BaNiGe (Cmce), (001) surface, 11.6 Å film by r2SCAN → density of electronic states g(E) within roughly 0.2 eV on either side of the Fermi level 0.908 states/eV per atom